1. Si: silicon with 2 B added and 1 Si removed, structure 51343b: DFT-r2SCAN total energy change from the initial state -0.61 eV
2. HfO2: the (−111) surface of monoclinic HfO2 with 2 F and 2 H added, and 1 O removed, structure b4f2ca: PBEsol total energy change from the initial state -2.34 eV